formula  symmetry  functional  result
ordered WSi₀.₅Ge₀.₅  P2/m  PET-OMAD-S (machine-learned potential)  VRH shear modulus G 68.34 GPa; E_VRH 183.8 GPa; Hill-averaged Poisson ratio 0.345; polycrystalline P-wave velocity 4.702 km/s; vt (polycrystal) 2.287 km/s; ΘD (elastic) 311.0 K
Ag₂AcBSe₂S₂  C2  PBEsol  VRH shear modulus G 25.23 GPa; E_VRH 67.57 GPa; maximum phonon frequency at Γ (simulation cell) 660.4 1/cm; E_mix (ref. AcAg₂BS₄ and AcAg₂BSe₄, both I222) 4.529 meV atom⁻¹; Hill-averaged Poisson ratio 0.339; polycrystalline P-wave velocity 3.909 km/s
WTiC₂  R3m  SevenNet-0 (machine-learned potential)  VRH shear modulus G 107.7 GPa; E_VRH 289.8 GPa; C11 454.1 GPa; C12 237.7 GPa; C13 224.5 GPa; C33 540.0 GPa
SrLaAg2Sb2  P-3m1  SevenNet-l3i5 (machine-learned potential)  VRH shear modulus G 17.83 GPa; E_VRH 47.83 GPa; C11 93.28 GPa; C12 49.99 GPa; C13 35.16 GPa; C33 53.24 GPa
InGa4AlSb6  P3m1  SOGGA  VRH shear modulus G 26.96 GPa; E_VRH 68.84 GPa; C11 90.96 GPa; C12 33.89 GPa; C13 28.71 GPa; C33 97.68 GPa
Sc₄C₂SbTe  P6̄m2  SevenNet-0 (machine-learned potential)  VRH shear modulus G 43.55 GPa; E_VRH 110.9 GPa; C11 139.8 GPa; C12 61.05 GPa; C13 46.43 GPa; C33 146.2 GPa
Au₂La₂SbP  P3m1  PET-OMat-S (machine-learned potential)  VRH shear modulus G 35.02 GPa; E_VRH 90.93 GPa; C11 135.1 GPa; C12 62.20 GPa; C13 51.02 GPa; C33 93.32 GPa
Ni5Pd3Ag2  C2  SevenNet-l3i5 (machine-learned potential)  VRH shear modulus G 55.33 GPa; E_VRH 149.0 GPa; maximum phonon frequency at Γ (simulation cell) 249.7 1/cm; E_mix (ref. Pd₄Ag and Ni₄Ag, both Immm) 44.71 meV atom⁻¹; Hill-averaged Poisson ratio 0.347; polycrystalline P-wave velocity 4.840 km/s
V₂HfB₆  P6/mmm  MACE-MPA-0 (machine-learned potential)  VRH shear modulus G 223.8 GPa; E_VRH 529.9 GPa; C11 607.4 GPa; C12 104.0 GPa; C13 157.2 GPa; C33 471.2 GPa
HfPt3S3Se5  Pm  rVV10  VRH shear modulus G 22.27 GPa; E_VRH 56.64 GPa; Hill-averaged Poisson ratio 0.272
TiZr₂Mg  P4/mmm  PET-MAD-S 1.6 (machine-learned potential)  VRH shear modulus G 25.04 GPa; E_VRH 66.87 GPa; C11 110.5 GPa; C12 30.36 GPa; C13 56.75 GPa; C33 103.4 GPa
Zn6SeTe5  R3  MACE-MPA-0+D3(BJ) (machine-learned potential)  VRH shear modulus G 20.27 GPa; E_VRH 53.85 GPa; C11 80.51 GPa; C12 42.74 GPa; C13 30.68 GPa; C33 101.8 GPa
SrCaBr2  R-3m  PET-MAD-S 1.6 (machine-learned potential)  VRH shear modulus G 7.01 GPa; E_VRH 18.27 GPa; C11 23.64 GPa; C12 7.08 GPa; C13 14.12 GPa; C33 23.50 GPa
PdCaSr₂Ba  P4/mmm  MACE-MPA-0 (machine-learned potential)  VRH shear modulus G 9.63 GPa; E_VRH 24.77 GPa; C11 39.47 GPa; C12 9.32 GPa; C13 12.07 GPa; C33 29.12 GPa
Cd₄BeS₅  I4̄m2  PET-OMAD-S (machine-learned potential)  VRH shear modulus G 21.60 GPa; E_VRH 58.34 GPa; C11 96.02 GPa; C12 36.79 GPa; C13 57.62 GPa; C33 92.01 GPa
Ag2HgGeSe4  I-4  MACE-MPA-0 (machine-learned potential)  VRH shear modulus G 11.15 GPa; E_VRH 30.69 GPa; C11 53.42 GPa; C12 38.63 GPa; C13 36.65 GPa; C33 44.59 GPa
Mo₄S₂Se₅Te  P3m1  rVV10  VRH shear modulus G 26.18 GPa; E_VRH 66.26 GPa; C11 142.5 GPa; C12 9.97 GPa; C13 29.24 GPa; C33 46.86 GPa
InGaAsBi  I2₁2₁2₁  PBEsol  VRH shear modulus G 21.55 GPa; E_VRH 56.21 GPa; Hill-averaged Poisson ratio 0.304; polycrystalline P-wave velocity 3.419 km/s; vt (polycrystal) 1.815 km/s; ΘD (elastic) 194.9 K
Cu2Hg2Ga2TeS5  P1  PET-OMAD-S (machine-learned potential)  VRH shear modulus G 24.18 GPa; E_VRH 64.58 GPa; Hill-averaged Poisson ratio 0.335; polycrystalline P-wave velocity 4.004 km/s; vt (polycrystal) 1.993 km/s; ΘD (elastic) 238.6 K
Bi₃Sr₆I₂Br  C2/m  PET-OMat-S (machine-learned potential)  VRH shear modulus G 10.36 GPa; E_VRH 26.39 GPa; maximum phonon frequency at Γ (simulation cell) 124.9 1/cm; E_mix (ref. Sr₂BiI and Sr₂BiBr, both R3̄m) 3.409 meV atom⁻¹; Hill-averaged Poisson ratio 0.273; polycrystalline P-wave velocity 2.580 km/s
InPS  P2₁/m  PBEsol  VRH shear modulus G 33.49 GPa; E_VRH 86.13 GPa; Hill-averaged Poisson ratio 0.286; polycrystalline P-wave velocity 4.761 km/s; vt (polycrystal) 2.606 km/s; ΘD (elastic) 318.9 K
Sr2K3TlO4  Cm  MACE-MPA-0+D3(BJ) (machine-learned potential)  VRH shear modulus G 16.55 GPa; E_VRH 41.93 GPa; maximum phonon frequency at Γ (simulation cell) 400.2 1/cm; E_mix (ref. SrTl₂O₂ and SrK₂O₂, both R3̄m) -94.38 meV atom⁻¹; Hill-averaged Poisson ratio 0.267; polycrystalline P-wave velocity 3.432 km/s
TiCdAg₂Te₄  I4̄2m  PBEsol  VRH shear modulus G 8.47 GPa; E_VRH 23.99 GPa; C11 57.03 GPa; C12 45.14 GPa; C13 42.70 GPa
MoZr₅Si₄  P4/m  PET-OMAD-S (machine-learned potential)  VRH shear modulus G 85.16 GPa; E_VRH 212.1 GPa; C11 254.2 GPa; C12 87.92 GPa; C13 92.42 GPa; C33 199.9 GPa